| Compound | Case | Method | Remark | Bader charge on O in the core-hole state, including the charge of the hole [e] | Adsorbate Bader electron gain in the core-hole state (overstates charge transfer) |
|---|---|---|---|---|---|
| bare monoclinic-phase HfO2 (-111) substrate | O atom (in C11H10Co2O5; bonded to C; one of 3 alike) of the adsorbed product of the step CCTBA → CO* + C11H10Co2O5* (CCTBA dissociates at its Co-C bond), θ = 0.76 nm⁻² | r2SCAN on r2SCAN+rVV10 geometries | the product may have lower forms; less sure, as electrons probably drifted into a level that the hole pulls down | -0.69 | 0.16 |